Relaxed structures from a DFT study of a Si dangling bond (backed by three O) near the interface of SiO2 on Si(001) (model 3)

They can include metastable forms and reference structures, such as a clean host or a free molecule. Learned potentials proposed many of the starting structures, and made any amorphous part.

A reaction's end (H7O69SSi133, net moment 1 μB), relaxed in r2SCAN:
210
Lattice="10.8886 0 0 0 10.8886 0 0.5359 0.1607 30.0152" pbc="T T T"
O 2.817 8.202 0.135
O 8.325 2.719 0.23
Si 4.409 4.123 0.64
Si 1.659 7.115 0.596
Si 3.938 9.324 0.61
Si 1.307 1.299 0.709
Si 9.161 9.115 0.731
Si 7.253 1.577 0.759
Si 9.443 3.785 0.817
Si 7.468 7.393 0.756
Si 2.818 5.421 1.841
Si 5.586 8.218 1.928
Si 2.845 0.043 1.964
Si 8.337 5.531 1.958
Si 0.103 8.222 1.969
Si 5.69 2.786 2.056
Si 8.307 10.857 2.081
Si 0.047 2.62 2.164
Si 4.24 1.396 3.324
Si 1.492 4.091 3.314
Si 4.228 6.772 3.252
Si 1.469 9.58 3.345
Si 6.999 4.177 3.396
Si 9.725 6.8 3.372
Si 6.85 9.574 3.397
Si 9.634 1.274 3.512
Si 2.863 8.162 4.632
Si 2.864 2.746 4.687
Si 0.171 5.439 4.733
Si 5.566 5.479 4.715
Si 8.287 8.176 4.684
Si 5.544 0.049 4.759
Si 8.302 2.747 4.758
Si 0.152 10.857 4.811
Si 1.512 1.384 6.088
Si 6.924 1.4 6.108
Si 4.218 4.103 6.071
Si 9.691 4.083 6.099
Si 1.53 6.821 6.062
Si 6.938 6.832 6.078
Si 4.185 9.526 6.059
Si 9.639 9.503 6.106
Si 8.305 5.449 7.426
Si 2.871 5.464 7.445
Si 0.139 8.15 7.434
Si 5.567 8.193 7.435
Si 2.847 10.891 7.438
Si 0.149 2.723 7.465
Si 5.569 2.755 7.453
Si 8.295 10.905 7.45
Si 4.207 1.379 8.784
Si 9.661 1.365 8.829
Si 1.515 4.088 8.807
Si 6.951 4.1 8.811
Si 4.228 6.826 8.821
Si 9.675 6.79 8.793
Si 1.48 9.529 8.799
Si 6.919 9.555 8.808
Si 8.294 8.157 10.119
Si 2.878 2.731 10.17
Si 8.295 2.736 10.191
Si 11.032 5.428 10.157
Si 5.602 5.46 10.175
Si 2.846 8.189 10.174
Si 5.552 10.935 10.155
Si 11.023 10.88 10.179
Si 1.522 1.357 11.52
Si 6.884 1.4 11.546
Si 4.251 4.093 11.539
Si 9.682 4.09 11.548
Si 1.505 6.776 11.518
Si 6.968 6.818 11.535
Si 9.629 9.497 11.494
Si 4.196 9.591 11.524
Si 10.963 8.088 12.834
Si 5.585 8.225 12.819
Si 8.22 10.844 12.812
Si 11.062 2.709 12.867
Si 2.911 5.453 12.894
Si 8.328 5.455 12.924
Si 5.57 2.776 12.986
Si 2.855 10.927 12.951
Si 9.603 1.311 14.077
Si 1.434 9.436 14.131
Si 1.567 4.056 14.234
Si 4.284 6.894 14.208
Si 6.976 4.158 14.348
Si 9.668 6.791 14.339
Si 6.895 9.526 14.261
Si 4.209 1.414 14.383
Si 10.888 10.747 15.396
Si 8.385 2.675 15.542
Si 2.818 8.177 15.526
Si 11.106 5.388 15.602
Si 5.768 5.756 15.651
Si 8.268 8.193 15.653
Si 5.591 10.909 15.678
Si 3.051 2.973 15.763
O 1.07 0.881 16.105
Si 10.118 3.64 16.799
Si 7.273 1.152 16.937
Si 4.221 4.63 16.869
Si 1.794 6.565 16.899
Si 4.009 9.64 16.886
Si 9.409 9.754 16.923
Si 0.832 1.998 17.254
O 2.345 2.602 17.256
Si 6.913 7.121 17.258
O 3.017 5.609 17.431
O 8.355 10.909 17.448
H 3.103 10.569 17.618
O 5.016 4.007 18.145
O 6.753 1.993 18.238
H 9.709 4.02 18.164
O 1.075 7.208 18.212
O 9.994 8.994 18.259
Si 5.374 8.526 18.372
O 0.333 1.194 18.569
Si 6.305 3.402 18.897
O 7.55 4.451 18.929
O 9.557 6.429 18.952
Si 10.617 7.666 18.967
Si 7.981 6.018 19.141
O 6.017 9.779 19.243
O 4.72 7.509 19.494
Si 10.918 1.183 20.152
O 5.824 3.12 20.397
O 9.323 1.107 20.487
O 11.04 8.084 20.473
O 4.699 0.762 20.725
O 0.645 2.543 20.736
O 7.721 6.326 20.732
Si 5.664 10.359 20.722
O 0.701 10.721 20.765
O 3.243 2.894 21.034
Si 4.526 7.637 21.104
Si 4.718 2.3 21.238
O 1.588 4.91 21.407
Si 10.94 9.388 21.425
O 7.042 10.83 21.401
O 3.004 7.23 21.468
O 4.908 9.161 21.523
Si 8.6 0.203 21.636
Si 1.777 3.293 21.599
O 9.361 9.665 21.684
O 5.472 6.619 21.916
Si 6.971 6.084 22.157
Si 2.326 6.028 22.313
O 6.976 4.522 22.61
H 2.925 0.219 22.676
O 5.223 2.474 22.771
O 0.793 9.113 22.83
O 8.77 0.953 23.051
O 1.532 2.808 23.121
O 3.481 5.213 23.104
O 1.346 6.63 23.441
O 7.59 6.942 23.387
Si 6.21 3.47 23.589
H 1.986 3.257 23.843
Si 0.614 7.97 23.958
O 9.953 7.636 24.122
O 7.231 2.556 24.442
Si 8.114 1.202 24.498
Si 3.935 5.102 24.641
O 5.349 4.336 24.655
Si 8.531 7.183 24.68
H 1.897 0.611 24.901
O 7.211 10.796 24.914
S 3.049 10.887 25.23
O 2.764 4.199 25.319
O 4.065 6.565 25.302
O 1.177 8.45 25.383
O 9.341 1.436 25.526
O 8.684 5.793 25.515
O 7.986 8.364 25.661
O 5.468 8.815 25.71
Si 6.907 9.551 25.915
O 0.753 2.717 26.17
Si 4.548 7.66 26.394
Si 2.077 9.377 26.357
Si 2.035 3.592 26.627
Si 10.154 2.25 26.654
O 9.337 3.613 26.998
Si 8.947 5.192 26.995
O 3.242 8.423 26.987
O 3.098 2.653 27.391
O 5.277 4.165 27.422
O 6.937 10.186 27.414
O 5.374 6.844 27.534
O 1.108 9.999 27.495
O 1.622 4.834 27.564
O 5.378 1.457 27.729
O 10.159 6.041 27.69
O 7.585 5.375 27.839
O 10.358 1.207 27.885
Si 4.571 2.825 28.023
Si 6.002 5.458 28.104
Si 6.153 0.237 28.477
Si 0.564 5.553 28.546
Si 11.052 10.782 28.553
O 9.959 9.747 29.169
O 1.356 6.754 29.286
H 7.716 7.313 29.338
O 5.099 10.194 29.284
O 7.213 0.931 29.475
O 4.453 3.102 29.616
O 10.917 4.456 29.598
O 5.749 5.378 29.71
O 1.013 0.346 29.847
H 2.369 2.429 29.761

A reaction's end (H7O69SSi133, net moment 1 μB), relaxed in r2SCAN:
210
Lattice="10.8886 0 0 0 10.8886 0 0.5359 0.1607 30.0152" pbc="T T T"
O 2.809 8.189 0.143
O 8.319 2.7 0.243
Si 4.39 4.109 0.626
Si 1.651 7.102 0.596
Si 3.929 9.311 0.618
Si 1.274 1.279 0.709
Si 7.244 1.562 0.77
Si 9.432 3.774 0.826
Si 7.44 7.373 0.774
Si 9.115 9.102 0.761
Si 2.812 5.413 1.845
Si 5.567 8.209 1.946
Si 2.826 0.033 1.96
Si 5.669 2.773 2.049
Si 8.32 5.516 1.966
Si 0.084 8.209 1.96
Si 8.286 10.848 2.109
Si 0.044 2.621 2.171
Si 4.222 1.386 3.322
Si 1.485 4.09 3.321
Si 4.214 6.762 3.263
Si 1.452 9.567 3.34
Si 6.979 4.162 3.396
Si 9.711 6.791 3.373
Si 6.829 9.566 3.415
Si 9.629 1.271 3.518
Si 2.847 8.155 4.635
Si 2.853 2.74 4.689
Si 0.159 5.436 4.736
Si 5.555 5.47 4.72
Si 8.276 8.168 4.689
Si 5.523 0.044 4.767
Si 8.289 2.74 4.759
Si 0.143 10.848 4.813
Si 1.501 1.377 6.09
Si 6.912 1.394 6.11
Si 4.207 4.095 6.075
Si 9.678 4.078 6.099
Si 1.516 6.817 6.066
Si 6.927 6.824 6.081
Si 4.168 9.519 6.064
Si 9.628 9.497 6.108
Si 8.295 5.444 7.429
Si 2.861 5.459 7.446
Si 11.016 8.147 7.437
Si 5.556 8.188 7.435
Si 2.835 10.887 7.442
Si 0.138 2.718 7.464
Si 5.561 2.751 7.456
Si 8.284 10.9 7.45
Si 4.198 1.375 8.785
Si 9.65 1.361 8.829
Si 1.505 4.083 8.806
Si 6.942 4.097 8.813
Si 4.218 6.822 8.822
Si 9.665 6.786 8.795
Si 1.469 9.526 8.802
Si 6.909 9.551 8.807
Si 8.285 8.155 10.119
Si 2.87 2.729 10.17
Si 8.288 2.734 10.191
Si 11.024 5.426 10.156
Si 5.594 5.458 10.175
Si 2.839 8.187 10.174
Si 5.545 10.933 10.155
Si 11.014 10.878 10.18
Si 1.515 1.357 11.519
Si 6.877 1.399 11.546
Si 4.244 4.09 11.538
Si 9.676 4.089 11.547
Si 1.499 6.774 11.517
Si 6.961 6.817 11.534
Si 9.621 9.495 11.494
Si 4.189 9.59 11.523
Si 10.957 8.087 12.831
Si 5.58 8.226 12.816
Si 8.214 10.845 12.811
Si 11.058 2.711 12.865
Si 2.906 5.453 12.893
Si 8.323 5.456 12.922
Si 2.85 10.927 12.949
Si 5.565 2.777 12.986
Si 9.599 1.313 14.073
Si 1.429 9.436 14.127
Si 1.562 4.058 14.233
Si 4.281 6.895 14.204
Si 6.972 4.16 14.347
Si 9.665 6.791 14.336
Si 6.889 9.527 14.258
Si 4.204 1.414 14.381
Si 10.886 10.752 15.39
Si 8.383 2.678 15.538
Si 2.813 8.177 15.52
Si 11.102 5.39 15.602
Si 5.768 5.764 15.65
Si 8.268 8.199 15.646
Si 5.585 10.909 15.677
Si 3.05 2.977 15.759
O 1.073 0.883 16.097
Si 10.117 3.64 16.797
Si 7.271 1.154 16.93
Si 4.22 4.636 16.864
Si 1.792 6.567 16.897
Si 4.001 9.637 16.883
Si 9.409 9.761 16.916
Si 0.834 2 17.247
O 2.347 2.604 17.254
Si 6.918 7.132 17.254
O 3.017 5.613 17.431
O 8.352 10.912 17.444
H 3.097 10.565 17.62
O 5.018 4.013 18.14
O 6.756 1.999 18.23
H 9.715 4.016 18.165
O 1.08 7.217 18.21
O 9.996 9.004 18.251
Si 5.38 8.537 18.367
O 0.337 1.192 18.561
Si 6.315 3.413 18.881
O 7.56 4.462 18.908
O 9.565 6.442 18.954
Si 10.623 7.681 18.964
Si 7.988 6.028 19.135
O 6.002 9.814 19.224
O 4.761 7.518 19.51
Si 10.931 1.212 20.146
O 5.844 3.134 20.385
O 9.339 1.146 20.492
O 11.051 8.114 20.464
O 0.668 2.583 20.696
O 7.724 6.325 20.726
Si 5.669 10.394 20.704
O 4.684 0.785 20.751
O 0.715 10.758 20.78
O 3.257 2.935 21.024
Si 4.557 7.658 21.115
Si 4.731 2.337 21.233
O 1.596 4.953 21.406
Si 10.944 9.415 21.42
O 7.05 10.868 21.366
O 3.034 7.258 21.474
O 4.918 9.197 21.518
Si 8.607 0.233 21.627
Si 1.787 3.335 21.576
O 9.363 9.692 21.665
O 5.508 6.667 21.953
Si 7.004 6.105 22.17
Si 2.344 6.062 22.32
O 6.994 4.548 22.634
O 5.238 2.515 22.758
O 0.797 9.145 22.822
H 3.528 10.607 22.921
O 8.757 0.965 23.051
O 1.531 2.825 23.089
O 3.493 5.228 23.1
O 1.377 6.677 23.448
O 7.666 6.963 23.374
Si 6.22 3.49 23.602
H 1.969 3.273 23.823
Si 0.66 8.024 23.982
H 2.299 0.684 24.059
O 10.006 7.67 24.189
S 3.44 10.886 24.24
Si 8.103 1.198 24.503
O 7.226 2.558 24.453
Si 3.93 5.109 24.643
O 5.347 4.347 24.664
Si 8.573 7.194 24.696
O 7.205 10.787 24.911
O 2.747 4.206 25.303
O 4.054 6.568 25.309
O 1.267 8.539 25.368
O 9.333 1.417 25.528
O 8.702 5.791 25.514
O 7.998 8.363 25.671
O 5.477 8.798 25.71
Si 6.91 9.542 25.919
O 0.761 2.682 26.147
Si 4.548 7.655 26.407
Si 2.104 9.437 26.447
Si 10.164 2.224 26.648
Si 2.038 3.561 26.607
O 9.358 3.596 26.987
Si 8.963 5.174 26.99
O 3.258 8.408 27.031
O 3.121 2.606 27.324
O 5.292 4.138 27.417
O 6.94 10.175 27.418
O 5.394 6.82 27.523
O 1.63 4.773 27.584
O 1.049 9.874 27.623
O 5.376 1.433 27.741
O 10.18 6.019 27.68
O 7.601 5.349 27.837
O 10.368 1.183 27.88
Si 4.569 2.805 28.01
Si 6.016 5.435 28.096
Si 6.157 0.216 28.487
Si 0.574 5.522 28.548
Si 10.995 10.749 28.599
O 9.852 9.762 29.203
O 1.371 6.72 29.282
O 5.105 10.171 29.294
H 7.692 7.303 29.354
O 7.213 0.915 29.485
O 4.402 3.104 29.597
O 10.903 4.444 29.605
H 2.325 2.359 29.707
O 5.752 5.351 29.702
O 0.918 0.322 29.918

A reaction's end (H7O69SSi133, net moment 1 μB), relaxed in r2SCAN:
210
Lattice="10.8886 0 0 0 10.8886 0 0.5359 0.1607 30.0152" pbc="T T T"
O 2.818 8.198 0.136
O 8.327 2.719 0.231
Si 4.411 4.122 0.642
Si 1.659 7.112 0.597
Si 3.941 9.318 0.614
Si 1.312 1.303 0.714
Si 9.169 9.117 0.724
Si 7.256 1.578 0.761
Si 9.447 3.784 0.817
Si 7.473 7.394 0.752
Si 2.819 5.419 1.843
Si 5.59 8.214 1.93
Si 2.848 0.042 1.965
Si 8.341 5.532 1.956
Si 0.105 8.222 1.968
Si 5.694 2.787 2.058
Si 8.311 10.855 2.079
Si 0.047 2.62 2.168
Si 4.244 1.395 3.325
Si 1.494 4.09 3.316
Si 4.231 6.769 3.253
Si 1.473 9.579 3.345
Si 7.004 4.178 3.397
Si 9.728 6.8 3.372
Si 6.855 9.572 3.396
Si 9.636 1.272 3.514
Si 2.867 8.161 4.633
Si 2.867 2.745 4.688
Si 0.174 5.439 4.733
Si 5.569 5.478 4.717
Si 8.291 8.175 4.685
Si 5.548 0.048 4.759
Si 8.305 2.746 4.759
Si 0.156 10.856 4.812
Si 1.515 1.383 6.09
Si 6.927 1.4 6.109
Si 4.221 4.101 6.072
Si 9.694 4.083 6.1
Si 1.533 6.821 6.063
Si 6.94 6.831 6.079
Si 4.189 9.525 6.059
Si 9.643 9.502 6.108
Si 8.308 5.448 7.427
Si 2.874 5.463 7.446
Si 0.142 8.15 7.435
Si 5.571 8.192 7.436
Si 2.85 10.89 7.439
Si 0.152 2.723 7.466
Si 5.572 2.754 7.454
Si 8.298 10.904 7.451
Si 4.21 1.378 8.785
Si 9.664 1.365 8.83
Si 1.518 4.087 8.808
Si 6.954 4.1 8.812
Si 4.231 6.825 8.822
Si 9.678 6.789 8.794
Si 1.483 9.528 8.8
Si 6.922 9.555 8.809
Si 8.297 8.156 10.12
Si 2.882 2.731 10.171
Si 8.299 2.736 10.193
Si 11.035 5.427 10.159
Si 5.604 5.46 10.176
Si 2.849 8.188 10.176
Si 5.555 10.935 10.157
Si 11.027 10.879 10.179
Si 1.526 1.357 11.52
Si 6.886 1.4 11.548
Si 4.254 4.093 11.54
Si 9.686 4.09 11.55
Si 1.508 6.775 11.521
Si 6.971 6.817 11.535
Si 9.633 9.496 11.495
Si 4.199 9.59 11.526
Si 10.965 8.087 12.836
Si 5.588 8.224 12.819
Si 8.224 10.844 12.812
Si 11.068 2.709 12.867
Si 2.914 5.452 12.896
Si 8.331 5.456 12.925
Si 5.572 2.777 12.988
Si 2.858 10.927 12.952
Si 9.609 1.31 14.074
Si 1.436 9.436 14.132
Si 1.57 4.056 14.237
Si 4.288 6.893 14.21
Si 6.979 4.159 14.35
Si 9.67 6.79 14.342
Si 6.899 9.524 14.26
Si 4.211 1.414 14.383
Si 10.891 10.747 15.398
Si 8.392 2.675 15.537
Si 2.82 8.177 15.526
Si 11.108 5.386 15.606
Si 5.771 5.758 15.656
Si 8.268 8.192 15.657
Si 5.594 10.908 15.675
Si 3.054 2.973 15.767
O 1.071 0.88 16.11
Si 10.12 3.637 16.803
Si 7.278 1.151 16.928
Si 4.223 4.631 16.874
Si 1.796 6.566 16.902
Si 4.009 9.643 16.883
Si 9.412 9.754 16.924
Si 0.835 1.996 17.261
O 2.348 2.601 17.261
Si 6.911 7.129 17.265
O 3.018 5.61 17.434
O 8.356 10.908 17.448
H 3.102 10.576 17.609
O 6.759 2 18.223
O 5.018 4.013 18.154
H 9.705 4.017 18.166
O 1.079 7.211 18.215
O 9.998 8.997 18.261
Si 5.365 8.534 18.378
O 0.34 1.191 18.577
Si 6.311 3.402 18.893
O 7.552 4.456 18.936
O 9.56 6.432 18.951
Si 10.62 7.669 18.97
Si 7.983 6.024 19.143
O 5.992 9.79 19.256
O 4.705 7.514 19.494
Si 10.92 1.179 20.159
O 5.837 3.092 20.389
O 9.323 1.1 20.488
O 11.042 8.086 20.476
O 0.645 2.538 20.747
O 7.726 6.341 20.734
Si 5.652 10.352 20.745
O 4.677 0.748 20.786
O 0.706 10.722 20.781
O 3.249 2.903 21.012
Si 4.518 7.625 21.105
Si 4.72 2.303 21.24
O 1.577 4.899 21.425
Si 10.942 9.387 21.434
O 7.04 10.823 21.405
O 2.996 7.219 21.472
O 4.908 9.143 21.54
Si 8.598 0.199 21.639
Si 1.787 3.284 21.599
O 9.363 9.663 21.691
O 5.464 6.593 21.899
Si 6.97 6.082 22.153
Si 2.32 6.021 22.324
O 6.997 4.519 22.597
O 5.218 2.506 22.77
O 0.796 9.11 22.839
O 8.768 0.953 23.052
O 1.583 2.766 23.118
O 3.476 5.206 23.111
O 7.562 6.946 23.392
O 1.341 6.625 23.451
Si 6.219 3.486 23.589
H 2.041 3.215 23.838
Si 0.599 7.961 23.961
O 9.933 7.629 24.091
O 7.237 2.565 24.438
Si 8.111 1.206 24.498
O 5.38 4.385 24.647
Si 3.943 5.108 24.645
Si 8.518 7.186 24.674
H 1.95 0.567 24.766
O 7.205 10.802 24.915
S 3.064 10.798 25.136
H 4.418 1.781 25.192
O 2.787 4.194 25.332
O 4.054 6.578 25.297
O 1.131 8.428 25.404
O 9.34 1.437 25.525
O 8.683 5.801 25.514
O 7.985 8.371 25.656
O 5.466 8.819 25.722
Si 6.906 9.557 25.918
O 0.755 2.718 26.159
Si 2.06 9.363 26.344
Si 4.54 7.663 26.396
Si 10.156 2.255 26.649
Si 2.034 3.591 26.628
O 9.34 3.618 26.991
Si 8.941 5.195 26.993
O 3.229 8.423 26.985
O 3.076 2.649 27.42
O 5.262 4.159 27.421
O 6.943 10.191 27.416
O 5.361 6.838 27.533
O 1.122 10.03 27.48
O 1.61 4.84 27.551
O 5.366 1.448 27.744
O 10.147 6.045 27.699
O 7.574 5.369 27.829
O 10.359 1.218 27.885
Si 4.56 2.818 28.028
Si 5.992 5.452 28.1
Si 6.155 0.233 28.484
Si 0.559 5.554 28.545
Si 11.061 10.795 28.548
O 9.975 9.75 29.163
O 1.355 6.752 29.286
H 7.717 7.309 29.336
O 5.107 10.18 29.287
O 7.215 0.931 29.479
O 4.458 3.098 29.622
O 10.921 4.452 29.597
O 5.747 5.376 29.707
O 1.023 0.357 29.841
H 2.376 2.443 29.78

A reaction's end (H7O69SSi133, net moment 1 μB), relaxed in r2SCAN:
210
Lattice="10.8886 0 0 0 10.8886 0 0.5359 0.1607 30.0152" pbc="T T T"
O 2.81 8.195 0.145
O 8.314 2.706 0.253
Si 4.403 4.102 0.62
Si 1.656 7.101 0.598
Si 3.935 9.314 0.619
Si 1.288 1.295 0.713
Si 7.246 1.565 0.786
Si 9.42 3.782 0.844
Si 7.449 7.379 0.771
Si 9.134 9.103 0.753
Si 2.82 5.408 1.837
Si 5.574 8.21 1.944
Si 2.834 0.039 1.962
Si 8.313 5.523 1.98
Si 0.091 8.207 1.966
Si 5.671 2.776 2.06
Si 8.297 10.846 2.107
Si 0.04 2.621 2.174
Si 4.225 1.387 3.33
Si 1.488 4.089 3.317
Si 4.217 6.761 3.259
Si 1.457 9.571 3.341
Si 6.976 4.167 3.407
Si 9.713 6.794 3.38
Si 6.837 9.566 3.414
Si 9.63 1.27 3.523
Si 2.85 8.155 4.633
Si 2.853 2.741 4.693
Si 0.163 5.435 4.736
Si 5.551 5.473 4.727
Si 8.277 8.169 4.695
Si 5.529 0.043 4.768
Si 8.29 2.74 4.763
Si 0.146 10.848 4.816
Si 1.501 1.378 6.093
Si 6.912 1.395 6.114
Si 4.204 4.097 6.079
Si 9.68 4.079 6.101
Si 1.518 6.818 6.066
Si 6.926 6.825 6.085
Si 4.171 9.518 6.064
Si 9.629 9.498 6.112
Si 8.295 5.444 7.431
Si 2.858 5.46 7.45
Si 11.017 8.147 7.438
Si 5.556 8.188 7.439
Si 2.835 10.886 7.443
Si 0.137 2.717 7.467
Si 5.559 2.751 7.458
Si 8.284 10.901 7.454
Si 4.196 1.375 8.786
Si 9.649 1.362 8.832
Si 1.502 4.083 8.809
Si 6.94 4.097 8.814
Si 4.216 6.822 8.825
Si 9.664 6.787 8.796
Si 1.468 9.526 8.803
Si 6.907 9.552 8.81
Si 8.283 8.154 10.12
Si 2.867 2.729 10.171
Si 8.285 2.734 10.194
Si 11.021 5.425 10.159
Si 5.591 5.458 10.178
Si 2.836 8.186 10.177
Si 5.541 10.933 10.156
Si 11.011 10.877 10.182
Si 1.51 1.357 11.521
Si 6.871 1.4 11.547
Si 4.24 4.089 11.54
Si 9.671 4.09 11.549
Si 1.495 6.773 11.518
Si 6.958 6.817 11.536
Si 9.617 9.495 11.496
Si 4.185 9.59 11.524
Si 10.952 8.085 12.832
Si 5.576 8.227 12.817
Si 8.207 10.844 12.811
Si 11.051 2.71 12.867
Si 2.901 5.452 12.895
Si 8.317 5.455 12.924
Si 5.559 2.775 12.989
Si 2.845 10.927 12.951
Si 9.588 1.313 14.073
Si 1.423 9.434 14.126
Si 1.555 4.056 14.235
Si 4.276 6.895 14.203
Si 6.966 4.16 14.348
Si 9.658 6.792 14.338
Si 6.882 9.529 14.261
Si 4.198 1.412 14.385
Si 10.879 10.751 15.386
Si 8.374 2.677 15.541
Si 2.809 8.178 15.519
Si 11.094 5.388 15.603
Si 5.761 5.763 15.648
Si 8.261 8.2 15.648
Si 5.577 10.907 15.684
Si 3.04 2.974 15.762
O 1.067 0.891 16.079
Si 10.109 3.639 16.799
Si 7.261 1.155 16.937
Si 4.211 4.635 16.86
Si 1.787 6.567 16.892
Si 3.995 9.633 16.891
Si 9.403 9.765 16.916
Si 0.823 1.994 17.241
O 2.337 2.599 17.257
Si 6.909 7.133 17.253
O 3.009 5.613 17.427
O 8.343 10.912 17.447
H 3.085 10.561 17.619
O 5.011 4.012 18.133
O 6.748 2 18.24
H 9.705 4.012 18.167
O 1.077 7.223 18.203
O 9.988 9.005 18.251
Si 5.368 8.53 18.381
O 11.201 1.162 18.537
Si 6.301 3.414 18.887
O 7.547 4.462 18.916
O 9.562 6.439 18.94
Si 10.618 7.68 18.956
Si 7.984 6.028 19.127
O 5.987 9.802 19.242
O 4.75 7.502 19.514
Si 10.922 1.207 20.125
O 5.812 3.144 20.386
O 9.332 1.128 20.488
O 11.048 8.113 20.456
O 0.666 2.589 20.635
O 7.731 6.341 20.716
Si 5.66 10.369 20.732
O 4.699 0.776 20.777
O 0.718 10.762 20.773
O 3.24 2.879 21.096
Si 4.546 7.637 21.123
Si 4.735 2.325 21.257
O 1.583 4.922 21.412
Si 10.954 9.416 21.408
O 7.055 10.825 21.383
O 3.025 7.222 21.476
O 4.898 9.173 21.529
Si 8.607 0.221 21.633
Si 1.757 3.306 21.591
O 9.382 9.689 21.688
O 5.515 6.654 21.953
Si 7.018 6.112 22.161
Si 2.339 6.022 22.326
O 7.03 4.553 22.624
O 5.285 2.513 22.769
O 0.829 9.134 22.803
O 8.754 0.971 23.047
O 1.456 2.912 23.122
O 3.505 5.224 23.103
O 1.356 6.651 23.44
O 7.694 6.974 23.357
H 1.961 2.199 23.549
H 2.614 10.485 23.47
Si 6.255 3.509 23.605
Si 0.669 8.009 23.958
S 3.417 0.485 24.088
O 10.017 7.713 24.225
Si 8.123 1.213 24.507
O 7.259 2.581 24.467
Si 3.954 5.125 24.642
O 5.38 4.372 24.655
Si 8.576 7.207 24.693
O 7.218 10.81 24.933
O 4.11 6.612 25.261
O 1.337 8.558 25.311
O 2.813 4.285 25.394
O 9.368 1.419 25.515
O 8.713 5.803 25.506
O 7.975 8.364 25.664
O 5.462 8.851 25.758
H 2.778 10.552 25.84
Si 6.914 9.563 25.932
O 0.791 2.687 26.15
Si 4.577 7.651 26.406
Si 2.114 9.355 26.474
Si 10.194 2.233 26.634
Si 2.068 3.566 26.611
O 9.376 3.598 26.974
Si 8.985 5.177 26.977
O 3.263 8.362 27.058
O 3.141 2.584 27.324
O 5.328 4.119 27.415
O 6.98 10.177 27.438
O 5.416 6.803 27.514
O 1.644 4.732 27.644
O 1.088 9.91 27.587
O 5.394 1.418 27.732
O 10.21 6.02 27.657
O 7.629 5.35 27.835
O 10.384 1.186 27.869
Si 4.589 2.793 28.003
Si 6.042 5.42 28.091
Si 6.172 0.212 28.495
Si 0.581 5.519 28.558
Si 11.022 10.763 28.588
O 9.902 9.755 29.193
O 1.373 6.732 29.28
O 5.11 10.164 29.288
H 7.702 7.3 29.352
O 7.211 0.915 29.505
O 4.431 3.09 29.593
O 10.877 4.475 29.629
H 2.34 2.398 29.731
O 5.77 5.343 29.697
O 0.968 0.331 29.89
